Computed values

compound  space group  system  functional  result
monoclinic ZrO2  P21/c  Ge on Zr's site next to N on O's site, charge +3, on the O site with 3 Zr at 2.05 to 2.16 Å  r2SCAN  Zr Bader charge (one atom, 3.4 Å from the defect center) 2.65 e; O Bader charge (one atom, 3.5 Å from the defect center) -1.38 e; O Bader charge (one atom, 4.2 Å from the defect center) -1.31 e; O Bader charge (one atom, 5.4 Å from the defect center) -1.34 e
ZrSiO4 (zirconium silicate)  #141  P(Si)-V(O) associate, charge -3, atom: Zr with 7 O at 2.18 to 2.51 Å and 1 P at 2.40 Å, 2.4 Å from the defect  r2SCAN  ground-state partial charge on zirconium from Bader analysis 2.37 e; defect-induced change in the Bader charge on zirconium -0.38 e